First-principles data

Calculations on La on Zr's site in monoclinic ZrO2 (space group P21/c) (charge +2, spin 3/2, about C1 symmetry, nucleus: Zr with 7 O at 2.03 to 2.33 Å, 9.43 Å from the atom with the most spin) with DD-PBE0 on HSE06 geometries (remark: a lower, rearranged state exists; the isotropic part lacks core polarization) yield a Zr-91 spin-dipolar hyperfine constant A_dip (A∥ = A_iso + 2A_dip) of -1.44 MHz.

Calculations on one Sr atom on a perfect GaSe monolayer without a substrate with RPBE on r2SCAN+rVV10 geometries (remark: the same calculation in r2SCAN+rVV10 missed its lab check) yield an E_sheet + E_free atom − E_sheet+atom at the most stable site of 0.95 eV and an E_TS − E_free atom for penetration through the sheet of 1.45 eV.

Calculations on Zn_Ga at the Ga core of the 30° Shockley partial dislocation in cubic gallium phosphide GaP (space group F-43m, cubic) (Burgers vector 1/6⟨112⟩, line along ⟨110⟩, glide plane (111), core structure: glide set, with its core atoms paired along the line, one defect per 15.4 Å of line) with r²SCAN (remark: not checked against measurements; includes the potential of a charged line, which depends on the cell) yield a charge transition level ε(+1/-1) at the dislocation core, relative to the bulk VBM of 0.90 eV.

Calculations on one N2 molecule in amorphous WO3 with PBE0-D3(BJ) on r2SCAN+rVV10 geometries (remark: not checked against measurements; a learned potential made the glass; its cells are open ones, with large voids; in some cells counted from a lower form of the glass) yield an insertion energy at the most favorable site (from the gas phase, negative when bound, median across 3 cells) of -0.31 eV.

With r2SCAN+rVV10, we obtain for the reaction O-VOCl2* + NH3 → O-VOCl(NH2)* + HCl (co-reactant's ligand exchange; following O-H* + VOCl3 → O-VOCl2* + HCl; the grafted V is bonded to one O of the surface) on OH-terminated α-cristobalite SiO2(101), 4.9 single SiOH/nm² (A = 1.63 nm² per surface cell) (remark: not checked against measurements) a ΔE_ads before reaction (negative if bound) of -0.93 eV, a ΔE_rxn from the separated reactants to the separated products of 0.58 eV, a reaction energy from separated reactants to separated products, best site found of 0.37 eV, a reaction energy ΔE, separated reactants → adsorbed products (before desorption) of 0.06 eV and an E_des (product) of 0.51 eV.

Calculations on the aqueous cleavage of the Si-O bond of Si(OH)3-OSi(OH)2F (a cluster model of SiO2) by H3PO4 (3 further explicit waters, etchant at 1 mol/L, associative path) with LC-ωPBE-D3(BJ)/SMD//B3LYP-D4 (remark: this method missed its lab check) yield a ΔG(separated reactants → reactant complex) at 25 °C of 6.7 kJ/mol, a ΔG‡(TS1) relative to separated reactants (Si–O formation + 2 H transfers, 25 °C) of 63.1 kJ/mol, a ΔG(INT1, adduct) at 25 °C relative to separated reactants of 32.8 kJ/mol, a ΔG of the second intermediate vs. separated reactants (adduct, 25 °C) of 53.5 kJ/mol, a Gibbs free energy of TS3 (Si-O bond cleavage and H transfer) relative to the separated reactants at 25 °C of 67.3 kJ/mol and a G(product complex) − G(separated reactants) at 25 °C of 17.9 kJ/mol.

Calculations on a Si atom (in ClH2Si; bonded to 2 H and Cl, and to N of the surface) of the adsorbed product of the step N-H* + SiH2Cl2 → N-SiH2Cl* + HCl on TiN(111) with a full NH adlayer extending the nitrogen sublattice (adsorbed at a surface density of 1.08 × 10¹⁴ per cm²) with r2SCAN+rVV10 (remark: an idealized termination; the product may have lower forms) yield a bond length d(Si-H) of 1.49 Å, a bond length d(Si-Cl) of 2.11 Å, a Si–N(surf) bond length of 1.68 Å and a height z (z = 0 at the top heavy atom of the adsorbate-free surface) of 1.7 Å.

Calculations on HO2⁻-induced Si–O scission in Si(OSiH3)3-OH (a cluster mimicking SiO2) in aqueous medium via a pathway that preserves the reagent's O–O bond (associative pathway, 3 additional explicit waters, etchant concentration 1 mol/L) with r2SCAN-D4/SMD//B3LYP-D4 (remark: this method missed its lab check) yield a ΔG_TS1 relative to the sum of the isolated reactants (Si–O bond making, T = 25 °C) of 21.8 kJ/mol, a ΔG(INT1, adduct) at 25 °C relative to separated reactants of 0.1 kJ/mol, a Gibbs free energy change from the isolated reactants to the second transition state (hydrogen transfer) at 25 °C of 32.9 kJ/mol, a ΔG of the second intermediate vs. separated reactants (adduct, 25 °C) of 32.0 kJ/mol and a free energy at 25 °C of the third activated complex (cleavage of the Si-O bond) with the separated reactants taken as zero of 47.5 kJ/mol.

Calculations on ZrO2 (polar orthorhombic Pca2₁) doped with La on 6.25% of the cation sublattice and charge-balanced by vacancies on 1.56% of O sites ((001)-oriented film at +1% epitaxial strain, biaxial, one Zr30La2O63 special quasirandom structure, uniform switching through the Pbcm phase, oxygen ions passing through the cation planes) with r²SCAN (remark: not checked against measurements) yield a switching barrier E_b of 143.9 meV per formula unit, a ΔE(reversed − initial), same dopant site occupancy of 6.0 meV per formula unit and a half of the polarisation reversal 2P_s along the c-axis of 68.7 μC/cm².

With LC-ωPBE-D3(BJ)/SMD//B3LYP-D4, we obtain for the formation of SiF4 and GeH(SiH3)3 from HF and SiF3(Ge(SiH3)3) in an aqueous medium (1 M undissociated species in pure water, implicit solvent only) (remark: checked against only a few measurements; the continuum hydrates HF too weakly) a Gibbs free energy change for the reaction at 25 °C of -92.3 kJ/mol.

With LAK on r2SCAN geometries, we obtain for an O atom (bonded to 4 In; 3.28 Å from the defect) at interstitial H (charge -1; as a hydroxyl; nearest metals In at 2.6 Å, In at 2.7 Å, In at 3.2 Å, In at 3.2 Å and In at 3.4 Å) in amorphous In-Zn oxide (In:Zn = 1:1) (remark: such values missed their lab check; a learned potential made the glass; it may ionize in a larger cell; metals trap two of the electrons, and in HSE06 such forms are almost never as stable as charge +1) a ¹⁷O QCC (C_Q) of -2.05 MHz.

With harmonic transition-state theory on optB88-vdW//rev-vdW-DF2, we obtain for the step Rh(acac)3* → Rh(CH3C(O)CHC(CH2)O)(acac)2* + H* on an Rh(211) slab carrying 10.1 preadsorbed H per nm² (1.78 nm² cell, acac: acetylacetonate) (remark: the same calculation in rev-vdW-DF2 missed its lab check on clean surfaces' barriers; may be too fast, as any rise to the separated fragments isn't counted) a lg(k_fwd/s⁻¹) at 200 °C of 6.7, a lg(k_fwd/s⁻¹) at 300 °C of 7.8 and a lg(k_fwd/s⁻¹) at 400 °C of 8.6.

With PW6B95-D3(BJ)//ωB97X-D3(BJ), we obtain for the association complex formed by ZrH2Cl2 and AlH3 in the gas phase before they exchange ligands to yield ZrH3Cl and AlH2Cl (total electron spin 0) (remark: not checked against measurements) a relative enthalpy ΔH at 298 K (isolated reactants taken as zero) of -186.3 kJ/mol.

With rev-vdW-DF2, we obtain for the reaction CH3CHCH2* → CH3CHCH* + H* on Al-terminated D023-ZrAl3(110) (remark: not checked against measurements) a Δ_rE for separately adsorbed species of 0.10 eV.

With PBEsol ΔSCF on r2SCAN+rVV10 geometries, we obtain for a C atom (bonded to 3 H and C; one of 2 alike) of intact adsorbed iPrOH on hydroxylated monoclinic HfO2(001), with 7.6 bridging OH per nm² (coverage 0.95 per nm²) (remark: not checked against measurements) a C 1s core-level shift (CLS) relative to C bonded to 3 H and C in gas-phase iPrOH, averaged over 2 such atoms of -0.23 eV.

Calculations on 2H-WSe2 (P63/mmc) with P on 2.08% of the Se sites (6.7×10²⁰ cm⁻³) (bulk layered crystal, periodic array of neutral dopants, at the undoped r2SCAN+rVV10 lattice, no spin-orbit coupling) with LAK on r2SCAN+rVV10 geometries (remark: not checked against measurements) yield a height of the conduction valley at 0.25 of the K-to-H distance above the conduction band minimum in the pristine host of 0.262 eV, a doping-induced change in the energy of the conduction valley at 0.25 of the way along K→H relative to the CBM of -0.022 eV, a K valley depth below the valence band maximum (undoped host) of 0.222 eV and a change on doping in the depth of the valence valley at K below the valence band edge of 0.053 eV.

With rev-vdW-DF2, we obtain for a bilayer of ZrSSe (S-Zr-Se from the bottom) on ZrS2 in AbC BcA stacking (sites lettered from the bottom, anions in capitals, strained to a common lattice) (remark: not checked against measurements; sensitive to the choice of valence shells) a relative stacking energy (AbC AbC taken as zero) of 29.09 meV per unit cell and an interlayer distance between facing atomic planes of 3.064 Å.

Calculations on the product complex of the vapor-phase ligand redistribution In(CH3)3 + TiCl4 → In(CH3)2Cl + Ti(CH3)Cl3 (total electron spin 0) with ωB97X-D3(BJ) yield a S_rel (298 K, 1 bar, separated reactants as zero) of -164.5 J/(mol K), an In–Cl bond length (additional bond between the reactants) of 2.58 Å, an In-Cl Mayer bond order (extra bond between the reactants) of 0.41 and an overall charge on the first reactant's atoms by Hirshfeld (stockholder) partitioning of 0.22 e.

With HISS, we obtain for N_O near the SiO2/Al0.25Ga0.75N heterointerface on the polar faces (interface 2 between Al0.25Ga0.75N (N face, (000-1)) and amorphous SiO2, 2.5 Å into the SiO2, 2 Si nearest neighbours) (remark: one site in one model; includes a wider rearrangement of the stack; not converged with the cell's size; the same calculation in HSE06 missed its lab check) a disproportionation energy U_eff for 2 D^q → D^(q+1) + D^(q−1), q = +2 of 0.83 eV and a disproportionation energy U_eff for 2 D^q → D^(q+1) + D^(q−1), q = +1 of 0.37 eV.

Calculations on Si2H6 adsorbed on Si-terminated MnP-type RhSi(011) (axes b < a < c) precovered with 12.6 Si per nm² (1.58 nm² cell) with r2SCAN+rVV10//rev-vdW-DF2 (remark: the same calculation in rev-vdW-DF2 missed its lab check on clean surfaces; an adsorbed state may be short-lived; the search may have missed a lower arrangement of the layer; the clean surface was searched harder than the layer; it binds differently on the clean surface) yield an adsorption energy difference from the bare surface (positive if weaker) of 0.62 eV.

Calculations on Ru on In's site in zinc-blende InP (space group F-43m) (net spin 1 μB at charge 0 and 2 μB at charge -1) with HISS + one-dimensional multiphonon theory with HSE06 coupling (remark: from an extrapolated curve; other routes probably dominate; such values missed their lab check badly, and real capture can be far faster) yield a direct multiphonon electron capture cross-section at room temperature, charge state 0 of 5.7e-20 cm².

With r²SCAN, we obtain for Li on C's site in Si2CN4 (space group Aea2) (remark: this charge state isn't settled) a shortest Li–N bond length, q = 0 of 1.95 Å, a magnitude of the Li displacement from its lattice site for defect charge 0 of 2.13 Å, a shortest Li–N bond length, q = -2 of 1.84 Å, a magnitude of the Li displacement from its lattice site for defect charge -2 of 1.04 Å, a shortest Li–N bond length, q = -3 of 1.94 Å and a magnitude of the Li displacement from its lattice site for defect charge -3 of 0.87 Å.

Calculations on AlH(CH3) adsorbed on the mixed aluminum/cobalt-terminated (110) face of CoAl already covered with 3.3 CH2CHCH2 species per square nanometer (in-plane cell area 0.91 nm²) with rev-vdW-DF2 (remark: this method missed its lab check on clean surfaces) yield a formation energy from bulk Al and gaseous CH4 of -1.49 eV and an adsorption energy difference from the bare surface (positive if weaker) of 0.06 eV.

With HSE06 on r2SCAN geometries, we obtain for an O atom (bonded to 2 In and 1 Ga at 1.84 to 2.12 Å) in amorphous In-Ga-O with In:Ga = 1:2 (quenched sample no. 3, free of defects) (remark: such values missed their lab check; a learned potential made the glass) a ¹⁷O QCC (C_Q) of 4.60 MHz.

Calculations on the HfSi(210) surface reaction CHOH* → HCO* + H* (Si-terminated slab, cell edges b < c < a) with optB88-vdW//rev-vdW-DF2 (remark: not checked against measurements) yield a Δ_rE for separately adsorbed species of -0.51 eV.

Calculations on a complex of a magnesium monovacancy and nitrogen at the oxygen position in periclase (MgO) (charge 0, spin 1/2, about Cs symmetry, nucleus: O with 6 Mg at 1.96 to 2.16 Å, 3.24 Å from the atom with the most spin) with r2SCAN on HSE06 geometries (remark: this charge is never the stable one; in a test radical the isotropic part was over 25% off the all-electron value) yield a ¹⁷O isotropic hyperfine coupling constant of -4.31 MHz and a uniaxial hyperfine constant b of the oxygen-17 nucleus (A∥ = a + 2b) of -2.37 MHz.

With r2SCAN+rVV10, we obtain for the removal of one surface atom as NH3(g) on restructured clean β-Si3N4(0001) after a surface uptake of 9.3 HF nm⁻² (surface area of 1.50 nm² per cell) (remark: not checked against measurements; a rebuilt layer, which a real surface needn't reach; an upper bound) a lowest removal energy found among the sites, with any ligands supplied by the surface of 0.51 eV.

Calculations on a complex of zinc at the aluminum position and yttrium at the aluminum position in alpha-Al2O3 (space group R-3c, rhombohedral) (charge -1, atom: Zn with 6 O at 1.91 to 2.24 Å, part of the defect) with r2SCAN ΔSCF (remark: such values missed their lab check, which had only other elements) yield a Zn 2p XPS chemical shift vs. Zn on the Al site (q = -1) of 0.13 eV, an initial-state Zn 2p binding-energy shift with respect to the Zn_Al defect with charge -1 of 0.21 eV and a final-state contribution to the Zn 2p core-level shift relative to Zn on the Al site in charge state -1 of -0.08 eV.

Calculations on Hf0.5Zr0.5O2 (polar orthorhombic Pca2₁) doped with La on 12.5% of the cation sublattice and charge-balanced by vacancies on 3.12% of O sites ((111)-oriented film at 0% epitaxial strain, biaxial, one Hf14Zr14La4O62 special quasirandom structure, uniform switching through the Pbcm phase, oxygen ions passing through the cation planes) with PBEsol (remark: the same calculation in r2SCAN+rVV10 missed its lab check; includes an atom's hop to another site; real films switch at far lower fields) yield an E_c,int from the path's maximum slope, forward direction of 16.8 MV/cm and an intrinsic switching field from the maximum slope of the energy path, backward of 29.4 MV/cm.

With r2SCAN on HSE06 geometries, we obtain for a complex of silicon at the lanthanum position and germanium at the lanthanum position in hexagonal La2O3 (charge +1, spin 1/2, about C1 symmetry, nucleus: O with 1 Ge at 1.80 Å and 3 La at 2.51 to 2.72 Å, 1.8 Å from the atom with the most spin, mean of 2 alike) (remark: this charge is never the stable one) a ¹⁷O quadrupole coupling constant of -5.00 MHz and a Voronoi atomic spin population ρ of 0.097 electrons.

With HSE06 on r2SCAN geometries, we obtain for an O atom (bonded to 3 Ga at 1.81 to 1.89 Å) in amorphous Ga2O3 (defect-free, quenched sample 6) (remark: such values missed their lab check; a learned potential made the glass) a ¹⁷O QCC (C_Q) of 5.93 MHz.

Calculations on the product complex of the vapor-phase ligand redistribution Hf(CH3)3F + Al(CH3)3 → Hf(CH3)4 + Al(CH3)2F (total electron spin 0) with ωB97X-D3(BJ) yield a distance between the Al and F atoms that become bonded in the reaction of 1.84 Å and a MBO(Al–F) for the bond formed during the reaction of 0.54.